DFT results

Compound	Space group	Method	Result
rhombohedral VTiSe3	R-3	r²SCAN	K/μ 1.56; longitudinal speed of sound 5.01 km s⁻¹; shear wave velocity 2.94 km s⁻¹; average speed of sound 3.26 km s⁻¹; Debye temperature 354 K; amorphous limit of the lattice thermal conductivity 0.81 W m⁻¹ K⁻¹
Ca3Ni8Cu	R-3m	r²SCAN	ρλ product along the least favorable axis 21.2 ×10⁻¹⁶ Ω m²; spin polarisation of the current 12 %
triclinic C10H14Cl2N2O2Pd	P-1	r2SCAN+rVV10	average Bader volume per N atom 10.7 Å3; average Bader volume per H atom 6.1 Å3; average Bader volume per Pd atom 17.9 Å3; average Bader volume per C atom 9.7 Å3; average Bader volume per O atom 13.5 Å3; average Bader volume per Cl atom 31.2 Å3
rhombohedral CrTi4C5	R-3m	r2SCAN with spin–orbit coupling	m_orb(Cr) for M ∥ c -0.035 μ_B; orbital moment of Cr for a-axis magnetisation -0.017 μ_B
tetragonal Ni2ZnF6	P4_2/mnm	r2SCAN+U	AFM ordering temperature (TN) 26 K; magnetic transition temperature from mean-field theory (MFT) 42 K; ΘCW -46 K; magnon bandwidth W 11 meV; fastest spin-wave speed 3.6 km s⁻¹; magnon velocity (minimum) 2.2 km s⁻¹
orthorhombic VTl2Br5	Cmcm	r2SCAN+U+rVV10	electron occupation of the 6s subshell per thallium atom 2.0; Tl 6s-band center vs. VBM (occupied states) -3.55 eV; electron occupation of the 6p subshell per thallium atom 0.8; electron occupation of the 3d subshell per vanadium atom 3.5; V 3d-band center vs. VBM (occupied states) -1.73 eV; electron occupation of the 4p subshell per bromine atom 5.4
orthorhombic AlGaLa	Pnma	r²SCAN	reflectance (λ = 450 nm) 57 %; reflectance (λ = 550 nm) 54 %; reflectance (λ = 633 nm) 54 %; reflectance (λ = 650 nm) 55 %
tetragonal CoNdGe	P4/nmm	r²SCAN	shear modulus G 44.8 GPa; modulus of elasticity 112 GPa; transverse contraction ratio 0.25; D_calc 7.58 g/cm³; bulk modulus B 76.2 GPa; universal anisotropy factor AU 0.62
monoclinic VNi2Te2Se	P2_1/m	r2SCAN+rVV10	average Ni Bader charge -0.05 e; average V Bader charge 1.23 e; average Te Bader charge -0.23 e; average Se Bader charge -0.67 e
tetragonal Cu2Ba2TeSF2	P4mm	r²SCAN	energy separation ΔE to the next valence band 0.00 eV
monoclinic GaPtY2	P2_1/m	r²SCAN	electron occupation of the 4p subshell per gallium atom 2.5; DOS-weighted average of E − EF over occupied Ga 4p states -1.87 eV
orthorhombic Sn6Zn3La2	Cmcm	r²SCAN	nearest-neighbour bond length d(Zn–Sn) 2.63 Å; nearest-neighbour bond length d(La–Sn) 3.34 Å